Computed values

1. AgIIn2S3 (space group Cm, monoclinic): r2SCAN+rVV10 volume 28 Å³ per atom
2. vacancy-ordered double perovskite Cl6Rb2Ti: r2SCAN+rVV10 density 3.00 g/cm³, energy above competing phases -123 meV/atom, cohesive energy 3.80 eV/atom [experiment: density = 2.92 g/cm³ (298 K)]
3. LaMnSi2 (space group Cmcm): DFT (r2SCAN) shear modulus 62 GPa, Young's modulus 150 GPa
4. hexagonal Mn5Si3: DFT (r2SCAN) energy of formation -0.4 eV per atom [experiment: formation enthalpy = -48 kcal/mol (D88, 298 K)]
5. Sr2PBr (space group R-3m): r2SCAN+rVV10 bulk modulus 35 GPa
6. Mg2N3P (space group Cmc21, orthorhombic): DFT (r2SCAN) electronic permittivity by r2SCAN 3.97
7. Ag2S3Si (space group Cmc21, orthorhombic): hybrid DFT (HSE06) calculated least direct gap 2.85 eV, density 4.34 g/cm³ [experiment: Ag2S3Si (monoclinic, P21/c): density = 4.3988 g/cm³ (calculated from X-ray cell)]
8. calcium bismuth iodide (Ca2BiI) (space group R-3m, rhombohedral): r2SCAN+rVV10 energy of formation -1.4 eV per atom
9. Ca2BiCl (space group R-3m): r2SCAN+rVV10 energy of formation -1.6 eV per atom
10. NiAs-type BiRh: DFT (r2SCAN) net moment 0.0 μB per atom
11. barium silver germanide (BaAg2Ge2) (space group I4/mmm, tetragonal): DFT (r2SCAN) density 7.20 g/cm³, energy above competing phases 17 meV/atom, cohesive energy 3.47 eV/atom, states at Fermi level 0.35 per eV per atom
12. vacancy-ordered double perovskite Br6Rb2Ti: an optimally tuned hybrid with spin-orbit coupling calculated band gap 3.9 eV